First-principles data

| Crystal | Symmetry | Case | Method | Dilatation at 1% applied strain in tension [%] | Dilatation at 2.5% applied strain in tension [%] | Dilatation at 5% applied strain in tension [%] | Dilatation at 7.5% applied strain in tension [%] | Dilatation at 10% applied strain in tension [%] | Dilatation at 12.5% applied strain in tension [%] |
|---|---|---|---|---|---|---|---|---|---|
| ZnO (zinc(II) oxide) | P6₃mc | wurtzite, [0001] tension under constant 2 GPa hydrostatic tensile stress, other stress components relaxed, stress and strain relative to the hydrostatic state | DFT-r2SCAN | 0.4 | 1.0 | 1.9 | 2.9 | 4.0 | 5.6 |